Calculations on polar orthorhombic (Pca21) Hf0.5Zr0.5O2 with La on 6.25% of the cation sites and compensating vacancies on 1.56% of the O sites (stress-free, one quasi-random Hf15Zr15La2O63 cell, uniform polarization reversal through the tetragonal structure) with DFT-LDA (remark: the same calculation in r2SCAN+rVV10 missed its lab check; the tetragonal structure is distorted; real films switch at far lower fields) yield an intrinsic switching field from the maximum slope of the energy path, forward of 18.2 MV/cm and a theoretical intrinsic coercivity from the steepest slope of the polarization-reversal path, backward of 7.8 MV/cm. Calculations on interstitial O at the coherent twin boundary on (10-12) in Ru (space group P63/mmc) with r2SCAN meta-GGA (remark: not checked against measurements; may be too low, as whole planes slid) yield a segregation energy at the lowest-energy site in the fault (negative = bound) of -1.221 eV. Calculations on the etch step *Ga + *OH + HF(g) + H2O(g) → *Ga-F + H2O(g) + H2O(g) (HF turning OH into H2O, with H2O as the proton's relay) on GaN(0001) with a mixed termination of 75% Ga–OH and 25% Ga–H2O (1.05 nm² cell) with r2SCAN+rVV10 (remark: not checked against measurements; the polar slab has an unscreened field; the surface is metastable, as it has a lower form) yield an overall reaction energy, separated reactants to separated products of -0.26 eV, a reaction energy from the separated reactants to the separated products, at the best site found of -0.35 eV, a reaction energy before product desorption, relative to the separated reactants of -1.10 eV and a desorption energy (E_des) of both product molecules of 0.84 eV. Calculations on a C atom (in CO; bonded to O, and to 4 W of the surface) of reacted CO2 (split into CO (on W) and O (on W)) on clean W(110) (coverage 0.88 per nm²) with r2SCAN on r2SCAN+rVV10 geometries (remark: other products may be lower) yield a C Bader charge (ground state) of 0.04 e, a QTAIM charge of C in the presence of the core hole, including the hole's charge of -0.56 e and an increase in the adsorbate's Bader electron population with the core hole (an overestimate of the charge transfer) of 1.08. With r2SCAN-D4//ωB97X-D3(BJ), we obtain for the removal of CF3 from gaseous Mg(CF3)Cl to leave MgCl (remark: not checked against measurements) a ΔE_diss(0 K) of 2.48 eV. With r2SCAN+rVV10, we obtain for a free-standing Hf0.5Zr0.5O2 slab (parent phase: monoclinic P21/c, orientation: (-111), cation layers: 5) (Hf and Zr in alternate planes, with 1 × (O added as a peroxide) on each face per 44 Å² cell) (remark: the same calculation in HSE06 missed its lab check; the k-mesh can miss a band edge) an ionisation energy I from bulk Ev at the face with higher E_vac of 7.42 eV and a bulk-referenced ionization potential on the side with the lower vacuum level of 7.40 eV. Calculations on the gas-phase reaction NbCl4I → NbCl4 + I with a collision-limit estimate on r2SCAN-D4//PBE0-D3(BJ) (remark: not checked against measurements) yield a log10 of the upper limit to the high-pressure-limit rate constant (s⁻¹) at 200 °C of -0.8, a log10 of the upper limit to the high-pressure-limit rate constant (s⁻¹) at 300 °C of 2.2 and a log10 of the upper limit to the high-pressure-limit rate constant (s⁻¹) at 400 °C of 4.4. Calculations on Ti(CH3NCH2)(N(CH3)2)3 adsorbed on Al-terminated γ-TiAl(110) with rev-vdW-DF2 (remark: this method missed its lab check) yield a formation energy relative to Ti(s), CH4(g), NH3(g) and H2(g) of 4.41 eV. With RPBE//rev-vdW-DF2, we obtain for the reaction Rh(hfac)(CO)2(g) + 2 NH3(g) → Rh(s) + CF3CHO(g) + 2 HCN(g) + 3 CO(g) + 1/2 H2(g) + 3 HF(g) (hfac: hexafluoroacetylacetonate) (remark: this method missed its lab check, putting depositions too far uphill) a reaction energy without zero-point or thermal corrections of 4.34 eV, a Gibbs reaction energy at 200 °C, all gases at 1 bar each of -1.13 eV, a Gibbs reaction energy at 300 °C, all gases at 1 bar each of -2.14 eV and a Gibbs reaction energy at 400 °C, all gases at 1 bar each of -3.15 eV. With r2SCAN meta-GGA, we obtain for Al-site Ti in CuAu-ordered Ga0.5Al0.5As (space group #115) (an ordered alloy) a Bader charge on Ti for defect charge state q = +1 of 1.56 e, a Bader charge on Ti for defect charge state q = 0 of 1.46 e and a Bader charge on Ti for defect charge state q = -1 of 1.29 e. With transition-state theory on HSE06-D3(BJ)//r2SCAN+rVV10, we obtain for MoCl5 adsorbed on a full inhibitor layer of dichlorodimethylsilane (bound by SiMe2Cl2 + H* → SiC2H6Cl* + HCl; 2.8 per nm²), less one molecule per cell, on amorphous SiO2 film surface with an areal OH density of 4.1/nm² (1.45 nm² cell, gas at 10 Pa) (remark: not checked against measurements; one patch of a glass that a learned potential made; the slab has a lower form; with estimated vibrations) a log10 of the equilibrium site occupancy (fraction of sites) by the intact molecule at 400 °C, neglecting reactions of -7.2. With ωB97M-V//r2SCAN+rVV10, we obtain for SiH4 over fluorinated m-HfO2(001) (7.6 F_br per nm²) (coverage 0.95 per nm², intact) (remark: not checked against measurements; one of several forms of this termination; the surface is metastable, as it has a lower form) an adsorption energy E_ads (negative = exothermic) of -0.47 eV.